Crystal & Space group & System & observed & Method & Remark & Result \\
\hline
Au2 Ca1 Sn2 Sr1 (11$\bar{2}$0) surface & P$\bar{3}$m1, #164 & 9.6-Å-thick slab & - & HSE06 & - & density of states within about 0.2 eV of the Fermi level 0.281 states/eV per atom \\
cesium bromodiiodide & Pnma, #62 & - & - & HSEsol & - & computed band gap 2.82 eV \\
CrSi2-type tantalum digermanide & - & - & - & HSE06 & - & density of states within about 0.4 eV of the Fermi level 0.263 states/eV per atom \\
L12 FePd$_3$ & Pm$\bar{3}$m, #221 & - & a = 3.84 Å (L1_2 (AuCu3 type)) & r²SCAN & - & lattice constant a 3.860 Å; density 10.83 g/cm³; mean distance to the nearest neighbour 2.730 Å; shortest distance between two atoms 2.730 Å \\
Ir3 Rh2 (110) surface & I4/mmm, #139 & 7.6-Å-thick slab & - & HSE12s & doubtful: it includes the strain energy of another functional's geometry & surface energy 3.30 J/m2 \\
Co1 Ni1 Zn1 Zr1 & F$\bar{4}$3m, #216 & neutral antisite Ni on the Co sublattice (Ni$_\text{Co}$), simulation box of 32 atoms & - & r²SCAN & - & spin polarisation near the Fermi level 37.88 % \\
CuBC4N4 & P-43m & Zr substituting for Cu, 1 in 4 & - & r²SCAN & - & lattice constant a 5.448 Å; mean distance from the doped site to its 4 nearest neighbours 2.118 Å; change in volume per atom 3.556 % \\
Cu3 Ga4 La1 & P4/mmm, #123 & - & - & r²SCAN & - & lattice constant a 4.147 Å; lattice constant c 8.034 Å \\
MgZn2Se2Te & P3m1 & neutral Te vacancy (next to 4 Zn), 48-atom cell & - & DD-r2SCANH & - & computed widest gap near the Fermi level 1.709 eV; computed gap between filled and empty levels 1.709 eV \\
Al1 As2 In2 Sb1 (100) surface & I$\bar{4}$m2, #119 & 4.3-Å-thick slab & - & PET-OMat-S (machine-learned potential) & - & surface energy 0.38 J/m2 \\
Al2 As2 In1 Sb1 & I$\bar{4}$m2, #119 & substitutional Si impurity at the As site (Si$_\text{As}$), on 1 of 10 sublattice sites & - & r²SCAN & doubtful & substitution energy 1.90 eV \\
Nb1 S3 Te1 W1 & Pm, #6 & neutral S vacancy defect (Vac$_\text{S}$) (site 2 of 3), simulation box of 36 atoms & - & rVV10 & - & density of states within about 0.4 eV of the Fermi level 0.464 states/eV per atom \\